{"compound": "NiCrO4", "space_group": "Cmcm", "method": "r2SCAN+U", "density [g/cm³]": 4.19, "energy above competing phases [meV/atom]": -105}